DFT results

RPA@r2SCAN run on Y2AsN (P4/mmm) (remark: doubtful: the cell and its end members may not have kept one structure) finished: mixing enthalpy with respect to Fm-3m YN and Fm-3m YAs = 472.5 meV/atom